{"formula": "trigonal CrTaNbC3", "sg": "P3m1, No. 156", "xc": "MS2", "electronic DOS in a window of about ±0.2 eV centered on the Fermi energy [states/eV per atom]": 0.223, "degree of spin polarisation around E_F [%]": -34.95, "maximum local spin moment [μB]": 1.957}
{"formula": "rhombohedral Os6GeAs", "sg": "R-3m, No. 166", "xc": "PBE", "electronic DOS in a window of about ±0.2 eV centered on the Fermi energy [states/eV per atom]": 0.878}